{"compound": "TiSnSe4", "space_group": "P-3m1", "system": "substitutional antimony on the titanium site, 1-in-6 replacement", "method": "DFT (LDA)", "remark": "doubtful: it includes the strain energy of another functional's geometry", "substitution energy [eV]": 2.76}